We ran PBE on hcp thulium (-2% [11-20] uniaxial strain) and found that its density of states within about 0.2 eV of the Fermi level is 11.05 states/eV per atom, its mean Fermi velocity is 0.342 10⁵ m/s, its spin polarisation near the Fermi level is -91.41 % and its largest spin moment on one atom is 1.211 μB. When unstrained Tm (hexagonal, P63/mmc) is measured, the ordered moment is 7 μB (for Tm, neutron diffraction).